| Crystal | Symmetry | Case | Method | Remark | Result |
|---|---|---|---|---|---|
| LaRhGeO | P4/nmm | (100) surface, 8.2 Å film | PBEsol+DMFT | - | max. long-lived d moment (PM state) 0.054 μB; max. instantaneous d moment 1.196 μB |
| intermetallic Au3AgZn4 | R-3m, #166 | neutral Zn-site vacancy (14-fold site), simulation box of 32 atoms | PBEsol | - | DOS near E_F (about ±0.4 eV) 0.247 states/eV per atom |
| Mn5Co6Ge (manganese cobalt germanide) | Immm, #71 | - | PBEsol | - | formation energy per atom -0.07 eV per atom |
| LiPd2 | Fd-3m | Au substituting for Li, 1 in 8 | PET-OMat-S (machine-learned potential) | - | ΔE_sub 0.94 eV |
| perovskite calcium hafnium sulfide | - | (100)-oriented surface, film thickness 10.4 Å | PET-MAD-S 1.6+D3(BJ) (machine-learned potential) | - | γ_surf 0.95 J/m2 |
| SrCdAsI | R-3m | - | PBEsol | doubtful: it includes the strain energy of another functional's geometry | formation energy per atom -1.09 eV per atom |
| K2Li2HfSe4 | C2/m | - | HSE06 | - | calculated smallest direct gap 1.892 eV |
| HgCd4S4Se | Cm, #8 | (010)-oriented surface, film thickness 8.3 Å | SOGGA | - | conduction band minimum below the vacuum level 4.37 eV |
| Ge3Si2 | C2/c, #15 | In replacing Ge (site 1 of 3), on 1 of 18 sublattice sites | HSE06 | doubtful: it includes the strain energy of another functional's geometry | ΔE_sub 1.30 eV |
| Ge2SeTe | Cm, #8 | (010)-oriented surface, film thickness 6.1 Å | HSE06 | - | ionization potential (IP) 5.29 eV |
| HgSn2SeTe2 | C2, #5 | - | HSE06 | - | V/N 29.3 Å³ per atom |
| Rb2Mg2BiAs (rubidium magnesium bismuth arsenide) | Imma, #74 | - | optB88-vdW | doubtful: it includes the strain energy of another functional's geometry | formation energy per atom -0.70 eV per atom |
| Al4InP2As3 | Cm, #8 | neutral As-site vacancy (site 3 of 3), supercell size: 30 atoms, reference: pure elements | PBEsol | - | formation energy 4.03 eV |
| SrGeV2O8 | C2/m, #12 | (100)-oriented surface, film thickness 8.4 Å | HSE06 | - | γ_surf 1.87 J/m2 |
| Cs3BAs2 | C2/c, #15 | (110)-oriented surface, film thickness 13.5 Å | LDA | doubtful: it includes the strain energy of another functional's geometry | γ_surf 0.25 J/m2 |
| intermetallic WPtAu | P4/nmm, #129 | (100)-oriented surface, film thickness 4.2 Å | HSE06 | doubtful | DOS near E_F (about ±0.2 eV) 0.395 states/eV per atom |
| Ge10Si5C | P1 | neutral Ge vacancy (site 5 of 10), 32-atom cell | r2SCAN | - | mean radial shift ⟨Δr⟩ of the defect's first neighbours (negative if inward) -0.159 Å; maximum displacement of a host atom from its unrelaxed position 0.238 Å |
| KCl2 (potassium chloride) | C2/m, #12 | - | PBEsol+D3(BJ) | doubtful: it includes the strain energy of another functional's geometry | formation energy per atom -1.46 eV per atom |
| Zr2Hf3CN4 | R3m, #160 | neutral Zr-site vacancy (site 1 of 2), supercell size: 30 atoms, reference: pure elements | r2SCAN | - | formation energy 2.54 eV |
| Ba3RuFe2O9 (barium ruthenium iron oxide) | P-3m1, #164 | - | r2SCAN-L | - | DOS near E_F (about ±0.4 eV) 0.362 states/eV per atom; spin polarization ratio near the Fermi energy 25.56 %; maximum atom-resolved spin moment 3.300 μB |
| intermetallic Au9Ag2Sn | P4/mmm, #123 | - | r2SCAN | - | lattice constant a 4.155 Å; unit-cell parameter c 12.49 Å |
| Y3O (yttrium oxide) | R-3c, #167 | P replacing O, on 1 of 8 sublattice sites | r2SCAN | - | DOS near E_F (about ±0.4 eV) 1.023 states/eV per atom |
| Fr2RbScF6 | Fm-3m | Ti substituting for Sc, 1 in 4 | PBEsol | - | ΔE_sub 2.67 eV |
| TiZnIn2 | P4/mmm | Li substituting for Zn, 1 in 8 | r2SCAN | - | ΔE_sub -0.59 eV |